First-principles data

## AcOBr (P4/nmm, No. 129)
HSE06 results
lattice parameter a: 4.287 Å
cell length c: 7.656 Å
theoretical density: 7.622 g cm⁻³
average nearest-neighbor distance: 2.784 Å
shortest nearest-neighbor distance: 2.478 Å
expt.: a = 4.27, c = 7.4 Å (PbFCl type, X-ray diffraction), density = 7.89 g/cm³ (tetragonal)

## AgMnTiS₄ (Imma, No. 74)
PBEsol results
lattice parameter a: 7.052 Å
cell length b: 7.198 Å
cell length c: 10.07 Å

## In5Al3As8 (R3m), Sn substituting for Al (site 1 of 3), 1 in 9
r2SCAN results
lattice parameter a: 4.228 Å
cell length c: 82.61 Å
mean dopant-site bond length (CN = 4): 2.728 Å
relative change in volume per atom: 1.408 %

## Ba3La4O9 (R3)
HSE06 results
lattice parameter a: 6.347 Å
cell length c: 27.03 Å

## Ca₂ScMoO₆ (C2/m, No. 12), Ta incorporated on the Mo sublattice (Ta_Mo), on 1 of 4 sublattice sites
r2SCAN results
lattice parameter a: 9.553 Å
cell length b: 5.617 Å
cell length c: 5.576 Å
mean dopant-site bond length (CN = 6): 1.984 Å
relative change in volume per atom: 0.486 %

## Pb₈S₃SeTe₄ (R3̄m, No. 166), Cd incorporated on the Pb sublattice (Cd_Pb) (next to 2 S, 1 Se and 3 Te), on 1 of 16 sublattice sites
r2SCAN results
lattice parameter a: 8.856 Å
cell length c: 21.62 Å
mean dopant-site bond length (CN = 6): 2.991 Å
relative change in volume per atom: -0.932 %

## CuF3 (Im-3), Cd substituting for Cu, 1 in 8
r2SCAN results
lattice parameter a: 7.403 Å
mean dopant-site bond length (CN = 6): 2.144 Å
relative change in volume per atom: 4.636 %

## Y₃C, (112̄0)-oriented film, approximately 7 Å thick
PBEsol results
lattice parameter a: 6.135 Å
cell length b: 9.271 Å
average nearest-neighbor distance: 2.530 Å
z_max − z_min of the atomic positions: 5.396 Å

## CaSn₂O₄ (Imma, No. 74), As incorporated on the Sn sublattice (As_Sn) (2-fold site), doped with 8.33% arsenic
HSE06 results
lattice parameter a: 6.194 Å
cell length b: 7.604 Å
cell length c: 9.279 Å
mean dopant-site bond length (CN = 2): 1.812 Å
relative change in volume per atom: 1.148 %

## CsCrTe₂ (R3̄m, No. 166)
r2SCAN results
lattice parameter a: 4.207 Å
cell length c: 25.80 Å

## Pb2SSe (I41/amd)
r2SCAN results
lattice parameter a: 6.081 Å
cell length c: 12.15 Å
theoretical density: 7.768 g cm⁻³
average nearest-neighbor distance: 2.984 Å
shortest nearest-neighbor distance: 2.964 Å

## Mg₂Pt₄AlSi₃ (P4̄m2, No. 115)
r2SCAN results
lattice parameter a: 3.912 Å
cell length c: 10.71 Å

## InAlBSb₃ (Imm2, No. 44)
r2SCAN results
lattice parameter a: 4.181 Å
cell length b: 4.200 Å
cell length c: 18.57 Å
theoretical density: 5.274 g cm⁻³
average nearest-neighbor distance: 2.550 Å
average distance between In and its 4 nearest neighbours: 2.771 Å

## Ag₄Al₃ (R3m, No. 160)
r2SCAN results
lattice parameter a: 2.920 Å
cell length c: 47.23 Å
theoretical density: 7.322 g cm⁻³
average nearest-neighbor distance: 2.778 Å
shortest nearest-neighbor distance: 2.738 Å

## WGeAs (C2/m, No. 12)
r2SCAN results
lattice parameter a: 9.227 Å
cell length b: 3.300 Å
cell length c: 7.685 Å

## Cd₃Hg₂ZnSbSe₅ (Cm, No. 8), distant dopant pair
r2SCAN results
lattice parameter a: 14.86 Å
cell length b: 8.532 Å
cell length c: 13.11 Å
d_min(Sb–Sb): 5.993 Å